* AgBi15O8F32 (P1): r2SCAN+rVV10 mass density 8.62 g/cm^3, energy above the convex hull of competing phases 33 meV per atom, cohesion energy 3.96 eV atom⁻¹
* monoclinic Gd(C₂H₃O₂)₂(HCO₂)·2H₂O (P2₁/m): HSE06 computed E_g 6.82 eV
* TlY2Cl7 (P21/c): r2SCAN+rVV10 ΔH_f -2.43 eV atom⁻¹
* (111) tetragonal Ac₂GaAlO₆ surface (P4/mmm): r2SCAN specific surface energy 1.63 J m⁻²
* cubic UTa₃ (Fm3̄m): r2SCAN+rVV10 computed E_g 0.00 eV
* (0001) hexagonal In₂Zr₆P₃Se₆ surface (P6₃/m), slab: large: r2SCAN energy of hydrogen adsorption with the regularized-restored SCAN (r²SCAN) functional 0.83 eV
* trigonal CsY₅Ni₄Bi₄Te₂ (P3̄m1): r2SCAN+rVV10 mass density 7.50 g/cm^3, energy above the convex hull of competing phases 28 meV per atom, cohesion energy 4.55 eV atom⁻¹, DOS at the Fermi level 0.03 per eV per atom
* CeCo2P2 (I4/mmm): r2SCAN modulus of rigidity 109 GPa, E-modulus 258 GPa
* orthorhombic HfAs₂O₅ (Pbcn): r2SCAN Fröhlich α_h 2.60, large hole polaron binding energy 193.7 meV, Fröhlich polaron mass for holes 2.079 m0, ε_∞ (polaron model input) 4.15, static dielectric constant used in the polaron calculation 13.0, average LO phonon energy 71 meV
* monoclinic NaCu₅S₃ (C2/c): r2SCAN computed E_g 0.00 eV [measured: NaCu5S3 (P6322): optical gap 0.49 eV (hydrothermally synthesised, diffuse reflectance)]
* cubic BaSrPdTiO₆ (F4̄3m), neutral vacant O site (VO): r2SCAN+rVV10 ΔM_tot per vacancy 0.00 μ_B
* tetragonal KIrSb (P4/nmm): r2SCAN+rVV10 modulus of rigidity 18 GPa, E-modulus 43 GPa
* Nb2IrTe4 (C2/m): r2SCAN cell volume per atom 23.4 Å3/atom
* (011̄1) trigonal Mg₃Ga₂Te₄O₁₈ surface (P321): r2SCAN (remark: may be polar) specific surface energy 1.26 J m⁻²
* (0001) trigonal Ta₆Au₅C₄ surface (P3̄m1): r2SCAN r2SCAN energy change on adsorption of H₂O without dissociation -0.31 eV
* BaIr2Zn3 (P6/mmm): r2SCAN ΔH_f -0.22 eV atom⁻¹